Simulation summary

1. tetragonal Sr2MgAu4Si3 (P-4m2, tetragonal), neutral vacancy on the Mg sublattice, 40-atom supercell, referenced to the pure elements: PET-OMat-S (machine-learned potential) formation energy 0.74 eV